Simulation summary

Compound  Space group  System  experimental value  Method  Remark  Result
Rb2ZnF2I2  I4/mmm  -  -  PBEsol+D3(BJ)  doubtful  harmonic average of the effective mass of holes over crystal directions 1.008 m0
chalcopyrite silver aluminum ditelluride  -  (100)-plane biaxial strain: +3%, cell clamped out of plane  unstrained AgAlTe2 (chalcopyrite, I-42d): band gap = 2.35 eV  r2SCAN  -  calculated band-gap energy 1.45 eV
Hf4MgC2As  P-6m2  -  -  r2SCAN  -  V/N 17.0 A^3/atom
ScZr4TiSi4  P4/m  -  -  PBEsol  -  ΔHf -0.91 eV atom⁻¹
CdBr2  I-42d  -  CdBr2 (R-3m): band gap = 4.5 eV  DD-r2SCANH  -  calculated band-gap energy 5.04 eV
PdNiSb4  P4/mmm  -  -  vdW-DF2  -  calculated band-gap energy 0.00 eV
Ta4FeIr3  I4/mmm  -  -  PBEsol  -  elastic stiffness constant C33 446.1 GPa; elastic stiffness constant C44 119.3 GPa; polycrystalline Poisson's ratio ν (Hill average) 0.356; aggregate shear-wave velocity VS 2.212 km s⁻¹; Debye temperature ΘD from the average sound velocity 298.9 K
Mo3Ru3AgAl  Pmm2  -  -  PET-MAD-S 1.6 (machine-learned potential)  -  V/N 15.0 A^3/atom
AgAsF4  P4/mmm  -  -  HSE06+BSE  -  EB of the lowest-lying direct exciton 0.650 eV; R at 589 nm 10.84 %; index of refraction at 589 nm 1.982
CaZnSn  P63/mmc  -  -  r2SCAN  -  N(E) within ~0.2 eV of EF 0.170 states/eV per atom
Fe2Pt5Zn  I4/mmm  spin-paired calculation  -  HSE06  -  N(E) within ~0.4 eV of EF 0.503 states/eV per atom
PuSi (plutonium monosilicide)  Pnma  -  -  GAM  -  calculated band-gap energy 0.00 eV